Calculated properties

Within HISS, Si DB with Si_2O backbonding near the HfSiO4/Si(001) interface (0.7 Å into the Si from interface 1, the upper (001) face of Si against HfSiO4, total charge 0, reaction: Si• + HF → Si-F + H) (remark: one path at one site in one model; not checked against measurements) is found to have an E(separated products) − E(separated reactants) of -0.21 eV. a Si3≡Si• dangling bond near the HfO2/Si(001) interface (0.6 Å into the Si from interface 1, the upper (001) face of Si against HfO2, total charge 0, reaction: Si• + HF → Si-F + H) was studied in r2SCAN+rVV10 (remark: one path at one site in one model; an end point may not be fully relaxed; not checked against measurements), where its E(separated products) − E(separated reactants) equals 0.46 eV. A Si dangling bond (backed by three Si, a model of the Pb1 centre) near the interface of SiO2 on (001)-oriented Si (structure model 2) (1.1 Å into the Si from interface 2, total charge 0, reaction: Si• + HF → Si-F + H) was studied in r2SCAN+rVV10 (remark: one path at one site in one model; an end point may not be fully relaxed; not checked against measurements), where its E(separated products) − E(separated reactants) equals 0.35 eV. Within LC-ωPBE, a Si dangling bond (Si₂Ge back-bonds) near the interface of SiO2 with Si0.75Ge0.25(110) strained to the Si lattice (0.8 Å into the Si0.75Ge0.25 from interface 2, total charge 0, reaction: Si• + H2 → Si-H + H) (remark: one path at one site in one model; the same calculation in HSE06 missed its lab check) is found to have an E(separated products) − E(separated reactants) of 1.06 eV.